First-principles data

1. trigonal Sc3MgO [P3m1, trigonal]: r2SCAN meta-GGA mass per unit volume 3.08 g/cm3, energy relative to the most stable decomposition products 84 meV/atom, cohesive energy 4.57 eV per atom, electronic DOS g(EF) 0.47 per eV per atom
2. Fm-3m LiCl(100)/I4/mmm OsAl2(001) interface: r2SCAN+rVV10 work of separation 0.319 J/m2, shortest film–substrate distance 2.86 angstrom, interface dipole potential step ΔV -0.338 eV
3. P41212 Ti5Si4(001)/Fm-3m MgO(100): r2SCAN+rVV10 with HSE06 band edges (remark: this method failed a lab check: a barrier's change between two metals on one substrate) n-SBH 2.61 eV, p-SBH 4.08 eV
4. Fm-3m ZrN(100)/Fm-3m ZrC(100) interface: r2SCAN+rVV10 work of separation 4.17 J/m2, shortest film–substrate distance 2.26 angstrom, contact potential difference Φ(ZrN) − Φ(ZrC) -1.78 eV
5. P-3m1 SrMg2N2(10-11) on P-3m1 CaMg2N2(10-11), fit 3: r2SCAN+rVV10 with HSE06 band edges valence band offset of SrMg2N2 with respect to CaMg2N2 0.103 eV, conduction band offset of SrMg2N2 with respect to CaMg2N2 -0.258 eV
6. phosphorene monolayer on a HfN(100) electrode: r2SCAN+rVV10 unrelaxed work of separation W_sep 1.75 J/m2, interfacial spacing 2.84 angstrom, work function Φ of the contact 2.28 eV, change in vacuum level upon adsorption of the 2D material 1.99 eV
7. Fm-3m NaCl(110)/Fddd BaAu2P4(001) interface: r2SCAN+rVV10 shortest film–substrate distance 2.94 angstrom
8. Zr4Zn2O [C2/m]: r2SCAN meta-GGA compression modulus 131 GPa
9. Cmcm Pd3S(001) on P42/nmc ZrO2(100): r2SCAN+rVV10 (remark: this method failed a lab check: work of separation) work of separation 1.56 J/m2
10. Fm-3m MgO(100) on P3121 BaZnO2(10-12), fit 2: r2SCAN+rVV10 with HSE06 band edges valence band offset of MgO with respect to BaZnO2 -0.371 eV, conduction band offset of MgO with respect to BaZnO2 2.34 eV
11. P2/c GdTaO4(010)/P-3m1 La2O3(0001) interface: r2SCAN+rVV10 work of separation 1.27 J/m2, shortest film–substrate distance 2.24 angstrom, interface dipole potential step ΔV 0.670 eV
12. Fm-3m RbBr(100) on I222 Ag2BaSnS4(001): r2SCAN+rVV10 with HSE06 band edges valence band offset of RbBr with respect to Ag2BaSnS4 -1.99 eV, conduction band offset of RbBr with respect to Ag2BaSnS4 2.05 eV
13. C2/c Nb2O5(100) with an I41/amd TiO2(101) overlayer: r2SCAN+rVV10 with HSE06 band edges valence band offset of TiO2 with respect to Nb2O5 0.196 eV, conduction band offset of TiO2 with respect to Nb2O5 -0.319 eV
14. R-3c GaF3(10-14) on R-3m LaSb5O12(10-14): r2SCAN+rVV10 with HSE06 band edges valence band offset of GaF3 with respect to LaSb5O12 -3.16 eV, conduction band offset of GaF3 with respect to LaSb5O12 -0.107 eV
15. P-3m1 HfS2(0001)/P63/mmc BN(0001) interface: r2SCAN+rVV10 work of separation 0.303 J/m2, shortest film–substrate distance 3.34 angstrom, interface dipole potential step ΔV 0.238 eV
16. I4mm BaSrTi2O6(100) [perovskite (110)] with a Pnma GdScO3(100) overlayer: r2SCAN+rVV10 with HSE06 band edges (remark: 4f levels left out) valence band offset of GdScO3 with respect to BaSrTi2O6 -0.180 eV, conduction band offset of GdScO3 with respect to BaSrTi2O6 2.80 eV
17. P63/mcm Sc5Si3(10-10)/P4mm BaTiO3(110) interface: r2SCAN+rVV10 shortest film–substrate distance 1.99 angstrom, interface dipole potential step ΔV -0.568 eV
18. R-3c Al2O3(0001)/P42/mnm SnO2(100) interface: r2SCAN+rVV10 work of separation 0.776 J/m2, shortest film–substrate distance 1.87 angstrom, interface dipole potential step ΔV -0.319 eV
19. Pm-3m SrMg(100)/Fm-3m MgO(100) interface: r2SCAN+rVV10 shortest film–substrate distance 2.17 angstrom, interface dipole potential step ΔV 1.37 eV
20. cubic Zr3AlO [Pm-3m, cubic]: r2SCAN meta-GGA cell volume per atom 17.5 Å³/atom
21. P63mc ZnO(10-10)/P43212 ZnP2(001) interface: r2SCAN+rVV10 work of separation 1.32 J/m2, shortest film–substrate distance 1.99 angstrom, interface dipole potential step ΔV -0.162 eV
22. tetragonal Zr6CuSn2 [I4/mcm, tetragonal]: r2SCAN+rVV10 cell volume per atom 21.6 Å³/atom
23. Pm-3m LaZn(100) on C2/m Ga2O3(100): r2SCAN+rVV10 with HSE06 band edges (remark: this method failed a lab check: a barrier's change between two metals on one substrate) n-SBH -0.0696 eV, p-SBH 4.24 eV
24. Fm-3m Ir(110)/Fm-3m MgO(100) interface, lattice match 2: r2SCAN+rVV10 (remark: this method failed a lab check: work of separation) work of separation 1.25 J/m2
25. Fm-3m NaCl(100)/R-3c LaAlO3(01-12) interface: r2SCAN+rVV10 shortest film–substrate distance 2.24 angstrom
26. GaAs0.0625P0.3125Sb0.625–AlP heterointerface, coherently strained to (110)-oriented In0.018Ga0.982As: HSE06 + SOC conduction band offset of AlP with respect to GaAs0.0625P0.3125Sb0.625 -0.158 eV, valence band offset of GaAs0.0625P0.3125Sb0.625 with respect to AlP 1.57 eV, theoretical Eg(GaAs0.0625P0.3125Sb0.625) 0.625 eV, theoretical Eg(AlP) 2.04 eV
27. P6/mmm LaCu2(0001) on Fm-3m CoSi2(111): r2SCAN+rVV10 work of separation 3.04 J/m2, shortest film–substrate distance 2.29 angstrom, contact potential difference Φ(LaCu2) − Φ(CoSi2) -0.889 eV
28. Pm-3m Mg3NF3(100) with a Fm-3m NaBr(100) overlayer: r2SCAN+rVV10 with HSE06 band edges valence band offset of NaBr with respect to Mg3NF3 -0.449 eV, conduction band offset of NaBr with respect to Mg3NF3 -0.594 eV
29. Cmcm ZrTe5(010)/Fm-3m Ac(111) interface: r2SCAN+rVV10 work of separation 1.79 J/m2, shortest film–substrate distance 3.17 angstrom, contact potential difference Φ(ZrTe5) − Φ(Ac) 1.39 eV
30. I-42m Zr3GeO8(001) with an I4/mmm CaO2(001) overlayer: r2SCAN+rVV10 with HSE06 band edges valence band offset of CaO2 with respect to Zr3GeO8 1.65 eV, conduction band offset of CaO2 with respect to Zr3GeO8 1.04 eV
31. tetragonal Ti3P [I-4, tetragonal], (141)-oriented surface: r2SCAN meta-GGA surface energy γ 2.18 J/m2
32. P4mm BaTiO3(110) with a Fm-3m ThO2(110) overlayer: r2SCAN+rVV10 with HSE06 band edges valence band offset of ThO2 with respect to BaTiO3 -0.0209 eV, conduction band offset of ThO2 with respect to BaTiO3 2.73 eV